Simulation summary

Formula & Space group & Case & Functional & Remark & Result & experiment \\
\hline
TiZrBa$_{2}$O$_{6}$ & P4/mmm & under biaxial strain of -0.8% in the (110) plane & rigid-ion Morse (force field) & - & energy difference ΔE with respect to the unstrained lattice 1.684 meV per atom; mean in-plane normal stress in the tension-positive convention -2.494 GPa & - \\
ThAs & Pm-3m & - & r2SCAN+D3(BJ)-ATM & - & formation energy from the elements -1.28 eV atom⁻¹ & - \\
NbPtAl2 & I-4m2 & - & revPBE & - & DOS within ~0.2 eV of E$_{F}$ 0.794 states/eV per atom; Fermi velocity averaged over the Fermi surface 3.267 10⁵ m/s & - \\
MoW$_{7}$ & C2/m & (001) biaxial strain, ε$_{∥}$ = +2.4%, ε$_{⊥}$ = 0 & PET-OMAD-S (machine-learned potential) & - & energy difference ΔE with respect to the unstrained lattice 34.93 meV per atom; mean in-plane normal stress in the tension-positive convention 14.16 GPa & - \\
Ti$_{4}$Co$_{4}$Si$_{7}$ & I4/mmm & - & GGA-PBE & - & highest spin moment of any atom 0.000 μ_B & - \\
SnSi$_{3}$Ge$_{4}$ & Cm & ordering with Cm symmetry, 42% of pairs unlike & GFN1-xTB (tight binding) & - & atomic volume 24.1 Å³/atom & - \\
Al$_{5}$InAs$_{6}$ & Pmm2 & - & HSE06@PBE & - & theoretical direct band gap 1.911 eV & - \\
spinel Co$_{2}$SiO$_{4}$ & - & (001) biaxial strain, ε$_{∥}$ = +3%, ε$_{⊥}$ = 0 & GGA-PBE & - & degree of spin polarisation around E$_{F}$ -99.71 %; highest spin moment of any atom 2.555 μ_B; energy difference ΔE with respect to the unstrained lattice 22.57 meV per atom & unstrained Co2SiO4 (Pnma): ordered moment = 3.35 μB (single crystal, for Co, 2.5 K, Co2 (4c) site, neutron diffraction) \\
Mg$_{2}$C$_{2}$O$_{3}$S$_{3}$ & C2 & - & RPBE & - & harmonic average of the effective mass of holes over crystal directions 4.243 m_e & - \\
GeSiO$_{4}$ & Cmmm & under biaxial strain of -0.75% in the (001) plane & PET-OMat-S (machine-learned potential) & without LO-TO splitting & maximum zone-center phonon frequency (no LO-TO splitting) 853 cm-1 & - \\
WMoNa$_{4}$O$_{8}$ & F-43m & under uniaxial strain of +2.4% in the [110] direction, other dimensions fixed & r²SCAN & doubtful & electron effective mass m* 7.89 m_e & - \\
CuAu-ordered AlGaAs$_{2}$ & P-4m2 & - & GW (G₀W₀@PBE) & - & theoretical E$_{gap}$ 1.88 eV & - \\
VHfSe$_{2}$Te$_{2}$ & - & 2D sheet & HSE03 & - & magnetization M 0.28 Bohr magnetons per atom & - \\
rutile WO$_{2}$ & - & - & GGA-PBE & - & formation energy from the elements -1.83 eV atom⁻¹ & WO2 (P21/c): formation enthalpy = -570 kJ/mol (298 K) \\
PtMg$_{2}$Li & Fm-3m & under biaxial strain of -1% in the (001) plane & GGA-PBE & without LO-TO splitting & maximum zone-center phonon frequency (no LO-TO splitting) 393 cm-1 & - \\
L12 Co$_{3}$Pd & - & with the lattice vectors of PdCu$_{3}$ & EAM (force field) & - & lowest optical phonon frequency at Γ (imaginary shown as negative) 154.8 cm-1 & - \\
AlGaInAs$_{3}$ & P3m1 & - & revTPSS & - & atomic volume 24.7 Å³/atom & - \\
WMoP2I2 & #26 & - & r2SCAN+D3(BJ) & - & atomic volume 22.5 Å³/atom & - \\
TiO$_{2}$ & P6$_{2}$22 & under biaxial strain of +1% in the (10-10) plane & PET-OMat-S (machine-learned potential) & - & energy difference ΔE with respect to the unstrained lattice 0.987 meV per atom; mean in-plane normal stress in the tension-positive convention 0.824 GPa & - \\
InGa5P3As3 & Cm & -1.5% biaxial strain in the (001) plane & r²SCAN & - & theoretical direct band gap 1.120 eV & - \\
Cd$_{5}$Se$_{2}$Te$_{3}$ & I-4m2 & pressure: 2 GPa & GGA-PBEsol & - & electron effective mass m* 0.06 m_e & - \\
LaScO3 & P3m1 & - & DFT-LDA & without LO-TO splitting & maximum zone-center phonon frequency (no LO-TO splitting) 591 cm-1 & - \\
B2NP & R3m & - & HSE & - & theoretical direct band gap 2.319 eV & - \\
Ge$_{5}$SiN$_{8}$ & Pm & uniaxial strain ∥ [010]: +1% & DFT-LDA & - & electron effective mass m* 0.32 m_e & - \\